galena (lead(II) sulfide) was studied in r2SCAN+rVV10, where its B_0 equals 63 GPa. Measurements on PbS (Fm-3m) find a bulk modulus of 58.6 GPa (galena, 298 K, adiabatic, from single-crystal constants).